Simulation summary

bare Cu(111) slab, reaction Ru(dmbd)(CO)3 → Ru(dmbd)(CO)2* + CO* (Ru(dmbd)(CO)3 = tricarbonyl(2,3-dimethylbutadiene)ruthenium) at a full inhibitor layer of 3-hexyne (bound by hexyne → C6H9* + ½ H2; 2.7 per nm²), 1.48 nm² supercell, gas pressure 10 Pa
functional: transition-state theory on r2SCAN+rVV10
remark: not checked against measurements; the product can fall back, so it assumes a further step that takes 1 s; with estimated vibrations
log10 of the net rate per site in s⁻¹ at 150 °C, ignoring competing reactions: -20.0
log10 of the net rate per site in s⁻¹ at 250 °C, ignoring competing reactions: -19.1
log10 of the net rate per site in s⁻¹ at 350 °C, ignoring competing reactions: -18.7

amorphous Si3N4 with 4.3 NH2 and 4.3 NH per nm², reaction N-H* + WOCl4 → N-WOCl3* + HCl, 1.16 nm² cell, gas at 10 Pa
functional: transition-state theory on rev-vdW-DF2//r2SCAN+rVV10
remark: this method missed its lab check on sticking probabilities; includes a surface proton's move; its edge-sharing tetrahedra may be unusually reactive; one patch of a glass that a learned potential made; the saddle may be that of another motion; the slab has a lower form
log10 of the net rate per site in s⁻¹ at 150 °C, ignoring competing reactions: 0.6
log10 of the net rate per site in s⁻¹ at 250 °C, ignoring competing reactions: 3.4
log10 of the net rate per site in s⁻¹ at 350 °C, ignoring competing reactions: 4.0
log10 of the net rate per site in s⁻¹ at 450 °C, ignoring competing reactions: 3.8

amorphous SiO2 with 4.1 OH per nm², reaction O-H* + Ru(EtCp)2 → O-Ru(EtCp)* + EtCpH (Ru(EtCp)2 = bis(ethylcyclopentadienyl)ruthenium) at a full inhibitor layer of (3-aminopropyl)triethoxysilane (bound by APTES + H* → SiC7H18NO2* + C2H6O; 1.4 per nm²), 1.45 nm² cell, gas at 10 Pa
functional: transition-state theory on r2SCAN+rVV10
remark: not checked against measurements; an unconfirmed saddle; one patch of a glass that a learned potential made; the separated products may be too high; the slab has a lower form; with estimated vibrations
log10 of the net rate per site in s⁻¹ at 150 °C, ignoring competing reactions: -26.1
log10 of the net rate per site in s⁻¹ at 250 °C, ignoring competing reactions: -21.7
log10 of the net rate per site in s⁻¹ at 350 °C, ignoring competing reactions: -18.7

bare TiN(100) slab, reaction ZrCl4 → ZrCl3* + Cl* at a full inhibitor layer of butanethiol (bound by BuSH → C4H9S* + ½ H2; 5.6 per nm²), 1.78 nm² supercell, gas pressure 10 Pa
functional: transition-state theory on r2SCAN+rVV10
remark: not checked against measurements; from a constrained structure, not a true saddle; other bonds change too; the inhibitors move aside, over an unknown barrier; the reference layer relaxed to a lower form; the top may be a constrained point on the way into the layer; with estimated vibrations
log10 of the net rate per site in s⁻¹ at 150 °C, ignoring competing reactions: -31.8
log10 of the net rate per site in s⁻¹ at 250 °C, ignoring competing reactions: -25.7
log10 of the net rate per site in s⁻¹ at 350 °C, ignoring competing reactions: -21.5

bare Ru(0001) slab, reaction RuO4 → RuO3* + O* at a full inhibitor layer of hexanethiol (bound by HexSH → C6H13S* + ½ H2; 5.7 per nm²), less one molecule per cell,, 1.57 nm² supercell, gas pressure 10 Pa
functional: transition-state theory on r2SCAN+rVV10
remark: not checked against measurements; an unconfirmed saddle; the product can fall back, so it assumes a further step that takes 1 s; with estimated vibrations
log10 of the net rate per site in s⁻¹ at 150 °C, ignoring competing reactions: 3.6
log10 of the net rate per site in s⁻¹ at 250 °C, ignoring competing reactions: 3.0
log10 of the net rate per site in s⁻¹ at 350 °C, ignoring competing reactions: 2.6

amorphous TiO2 film surface with an areal OH density of 4.1/nm², reaction O-[C4H12NSi]* + Ru(EtCp)2 → O-Ru(EtCp)* + [C4H12NSi]EtCp* (Ru(EtCp)2 = bis(ethylcyclopentadienyl)ruthenium) at a full inhibitor layer of bis(dimethylamino)dimethylsilane (bound by SiMe2(NMe2)2 + H* → SiC4H12N* + C2H7N; 2.0 per nm²), 1.46 nm² supercell, gas pressure 10 Pa
functional: transition-state theory on rev-vdW-DF2//r2SCAN+rVV10
remark: not checked against measurements; one patch of a glass that a learned potential made; the product can fall back, so it assumes a further step that takes 1 s; with estimated vibrations
log10 of the net rate per site in s⁻¹ at 150 °C, ignoring competing reactions: -36.1
log10 of the net rate per site in s⁻¹ at 250 °C, ignoring competing reactions: -32.0
log10 of the net rate per site in s⁻¹ at 350 °C, ignoring competing reactions: -29.2

amorphous Al2O3 film surface with an areal OH density of 7.2/nm², reaction AlMe3 → AlMe2* + Me* (AlMe3 = trimethylaluminium) at a full inhibitor layer of (dimethylamino)trimethylsilane (bound by SiMe3(NMe2) + H* → SiC3H9* + C2H7N; 2.7 per nm²), less one molecule per cell,, 1.11 nm² supercell, gas pressure 10 Pa
functional: transition-state theory on HSE06-D3(BJ)//r2SCAN+rVV10
remark: not checked against measurements; from a constrained structure, not a true saddle; one patch of a glass that a learned potential made; the product can fall back, so it assumes a further step that takes 1 s; the slab has a lower form; with estimated vibrations
log10 of the net rate per site in s⁻¹ at 150 °C, ignoring competing reactions: -24.1
log10 of the net rate per site in s⁻¹ at 250 °C, ignoring competing reactions: -19.6
log10 of the net rate per site in s⁻¹ at 350 °C, ignoring competing reactions: -16.9

bare Mo(110), reaction Hf(NMe2)4 → Hf(NMe2)3* + NMe2* (Hf(NMe2)4 = tetrakis(dimethylamido)hafnium) at a full inhibitor layer of butanal (bound by butanal → C4H7O* + ½ H2; 5.9 per nm²), less one molecule per cell,, 1.54 nm² cell, gas at 10 Pa
functional: transition-state theory on optB88-vdW//r2SCAN+rVV10
remark: not checked against measurements; from a constrained structure, not a true saddle; the final products' energy is unknown; with estimated vibrations
log10 of the net rate per site in s⁻¹ at 150 °C, ignoring competing reactions: -56.4
log10 of the net rate per site in s⁻¹ at 250 °C, ignoring competing reactions: -46.8
log10 of the net rate per site in s⁻¹ at 350 °C, ignoring competing reactions: -40.3

bare noncrystalline HfO2, reaction [C2H6N]* + MoO2Cl2 → Cl* + [C2H6N]MoO2Cl at a full inhibitor layer of (dimethylamino)trimethylsilane (bound by SiMe3(NMe2) → SiC3H9* + C2H6N*; 0.8 per nm²), 1.19 nm² supercell, gas pressure 10 Pa
functional: transition-state theory on rev-vdW-DF2//r2SCAN+rVV10
remark: not checked against measurements; from a constrained structure, not a true saddle; in the adsorbed product the ligand only bridges to the surface; one patch of a glass that a learned potential made; with estimated vibrations
log10 of the net rate per site in s⁻¹ at 250 °C, ignoring competing reactions: -1.0
log10 of the net rate per site in s⁻¹ at 400 °C, ignoring competing reactions: -0.8
log10 of the net rate per site in s⁻¹ at 550 °C, ignoring competing reactions: -0.6

hydroxylated monoclinic ZrO2(-111), with 4.5 bridging OH per nm², reaction OH* + EtOH → OEt* + H2O (EtOH = ethanol), 1.33 nm² cell, gas at 10 Pa
functional: transition-state theory on ωB97M-V//r2SCAN+rVV10
remark: r2SCAN+rVV10 missed its lab check on sticking probabilities; an upper limit; includes a rearrangement of the surface; no saddle was found
log10 of the net rate per site in s⁻¹ at 150 °C, ignoring competing reactions: 4.5
log10 of the net rate per site in s⁻¹ at 250 °C, ignoring competing reactions: 4.5
log10 of the net rate per site in s⁻¹ at 350 °C, ignoring competing reactions: 4.4
log10 of the net rate per site in s⁻¹ at 450 °C, ignoring competing reactions: 4.3

bare W(110) slab, reaction HfCpCl3 → C5H4Cl3Hf* + H* (by C-H scission; HfCpCl3 = trichloro(cyclopentadienyl)hafnium) at a full inhibitor layer of bis(dimethylamino)dimethylsilane (bound by SiMe2(NMe2)2 → SiC4H12N* + C2H6N*; 1.3 per nm²), 1.48 nm² supercell, gas pressure 10 Pa
functional: transition-state theory on r2SCAN+rVV10
remark: not checked against measurements; assumes that the H is carried off; the inhibitors move aside, over an unknown barrier; with estimated vibrations
log10 of the net rate per site in s⁻¹ at 150 °C, ignoring competing reactions: -11.9
log10 of the net rate per site in s⁻¹ at 250 °C, ignoring competing reactions: -10.0
log10 of the net rate per site in s⁻¹ at 350 °C, ignoring competing reactions: -8.6

amorphous Ta2O5 film surface with an areal OH density of 4.7/nm², reaction Ru(chd)(CO)3 → Ru(chd)(CO)2* + CO (Ru(chd)(CO)3 = tricarbonyl(1,3-cyclohexadiene)ruthenium), 1.27 nm² supercell, gas pressure 10 Pa
functional: transition-state theory on r2SCAN+rVV10
remark: this method missed its lab check on sticking probabilities; a lower path may exist; one patch of a glass that a learned potential made; the slab has a lower form
log10 of the net rate per site in s⁻¹ at 150 °C, ignoring competing reactions: -8.1
log10 of the net rate per site in s⁻¹ at 250 °C, ignoring competing reactions: -6.8
log10 of the net rate per site in s⁻¹ at 350 °C, ignoring competing reactions: -5.9
log10 of the net rate per site in s⁻¹ at 450 °C, ignoring competing reactions: -5.3